First-principles data

[r2SCAN+rVV10] GdYBi16As6Te18 (space group P1): average volume per atom = 33.3 Å³/atom
[HSE06 hybrid DFT] GdPaO4 (space group I41/amd) (remark: the magnetic order is undecided): total magnetic moment per atom = 0.00 μB/atom
[r2SCAN meta-GGA] Ti4NbC4 (space group I4/m): total magnetic moment per atom = 0.00 μB/atom
[r2SCAN meta-GGA] Be2AsBr (space group I-42d): bulk modulus = 49 GPa